Calculated properties

At the LDA level, MoAlB4 [Immm] (remark: doubtful: it includes the strain energy of another functional's geometry) shows an energy of formation of -0.2 eV per atom.

At the rMS-RPBEl level, FeMg2 [Cmcm] (remark: doubtful: it includes the strain energy of another functional's geometry) shows an energy of formation of 0.2 eV per atom.

At the PBEsol level, WPtCu [P-6m2] shows an energy of formation of -0.1 eV per atom.

At the WC level, Cu2MgSiS2TeSe [P1, No. 1] shows an energy of formation of -0.5 eV per atom.

According to vdW-DF-cx, VAgBaNaSe4 [I-4, No. 82] (remark: doubtful: it includes the strain energy of another functional's geometry) has an energy of formation of -0.9 eV per atom.

At the PBEsol level, Pb7S5SeTe [R3m, No. 160] shows an energy of formation of -0.5 eV per atom.

At the PBEsol level, Zn3SeTe2 [P63mc, No. 186] shows an energy of formation of -0.5 eV per atom.

At the GAM level, AlGaPN [I-4m2] shows an energy of formation of 0.6 eV per atom.

According to r2SCAN+D3(BJ)+SOC, RhPtB2 [I-4m2, No. 119] has an energy of formation of -0.1 eV per atom.

According to HSE06, Ga3NiPt2Ti3 [P-62m, No. 189] (remark: doubtful: it includes the strain energy of another functional's geometry) has an energy of formation of -0.8 eV per atom.

At the PBEsol level, ordered Cd0.5Hg0.5S0.25Se0.75 [Pm, No. 6] shows an energy of formation of -0.4 eV per atom.

At the PBEsol level, ordered Zr2In0.5Al0.5 [P-6m2, No. 187] shows an energy of formation of -0.3 eV per atom.

According to HSE06, AlCuY2 [Fm-3m, No. 225] (remark: doubtful: it includes the strain energy of another functional's geometry) has an energy of formation of -0.4 eV per atom.

At the MS-B86bl level, Cu5Au [P-62m, No. 189] shows an energy of formation of 0.0 eV per atom.

At the rev-vdW-DF2 level, Sc2GaBP4 [Pm, No. 6] (remark: doubtful: it includes the strain energy of another functional's geometry) shows an energy of formation of -0.6 eV per atom.

According to r2SCAN-L, ZrGaTl2 [I4/mmm] has an energy of formation of 0.0 eV per atom.

According to LDA, ordered In0.5Ga0.5P0.5As0.5 [P2221, No. 17] has an energy of formation of -0.3 eV per atom.

According to r2SCAN+SOC, CuRhZnSi [F-43m, No. 216] has an energy of formation of -0.2 eV per atom.

At the r2SCAN+rVV10 level, InAuBa [P-6m2, No. 187] shows an energy of formation of -0.7 eV per atom.

According to vdW-DF3-opt2, CdAl4Sb4Se [R3m] (remark: doubtful: it includes the strain energy of another functional's geometry) has an energy of formation of -0.3 eV per atom.

At the PET-OMAD-S (machine-learned potential) level, In2B3P5 [Imm2, No. 44] shows an energy of formation of -0.1 eV per atom.

According to MACE-MPA-0 (machine-learned potential), AuMgRbS2 [Cmme, No. 67] has an energy of formation of -1.0 eV per atom.

According to r2SCAN, ordered Mg0.4Zn0.4Cd0.2S [Cm, No. 8] has an energy of formation of -1.2 eV per atom.

According to mBEEF, ordered ScP0.25Sb0.75 [Cmmm, No. 65] has an energy of formation of -1.1 eV per atom.